Within rev-vdW-DF2, Ba5Ga6 [#187] (using the Ba5Al6 cell parameters) is found to have a density of states N(E) averaged over approximately EF ± 0.4 eV of 0.615 states/eV per atom.